Calculated properties

compound & case & method & remark & result \\
\hline
(0001) surface of β-Si3N4 terminated by F (6.0 nm⁻²) and NH (6.0 nm⁻²) & etch step (*N)2(*NH)SiF + HF(g) + H2O(g) → (*N)(*NH)SiF2 + *NH + H2O(g) (HF breaking the Si-N back bond (to *N), with H2O as the proton's relay), simulation cell of 1.50 nm² & rev-vdW-DF2//r2SCAN+rVV10 & not checked against measurements & coadsorption energy E_coads of both reactant molecules (negative = bound) -0.91 eV; reaction energy from separated reactants to separated products 0.23 eV; overall reaction energy at the best site identified (reactants and products both separated) -0.19 eV; reaction energy ΔEr (free reactants to adsorbed products, desorption excluded) -0.18 eV \\
a-SiO2 with 4.1 surface OH sites per nm² & etch step (*O)Si(OH)3 + H2O(g) + NH3(g) → *OH + NH3(g) + Si(OH)4(g) (H2O breaking the last Si-O back bond, with NH3 as the proton's relay; once the site has reacted with 2 H2O), initial d(Si-O) = 1.60, 1.61, 1.63, 1.64 Å at the reacting Si, 1.63 Å bond broken, cell area 1.45 nm² & HSE06-D3(BJ)//r2SCAN+rVV10 with a CCSD(T) cluster correction & not checked against measurements; one patch of a glass that a learned potential made; one site of one small amorphous model; the reference surface relaxed to a lower form; the surface is metastable, as it has a lower form & coadsorption energy E_coads of both reactant molecules (negative = bound) -1.34 eV; reaction energy from separated reactants to separated products 0.95 eV; reaction energy ΔEr (free reactants to adsorbed products, desorption excluded) -1.04 eV; total desorption energy of the two gaseous products 1.99 eV \\